Calculated properties

DFT-PBEsol run on monoclinic I6 K5 Rb1 [C2/m] finished: average nearest-neighbor distance at the 6-coordinate I site = 3.523 angstrom